Simulation summary

Mg3NSb (Pm-3m), at p = 2 GPa by r²SCAN → length of lattice vector a 4.308 angstrom, density 4.334 g/cm3, average nearest-neighbor distance 2.333 angstrom, shortest center-to-vertex distance in the Sb coordination polyhedron 3.046 angstrom, distance from antimony to the furthest atom in its first coordination sphere 3.046 angstrom, volume strain εV -2.159 %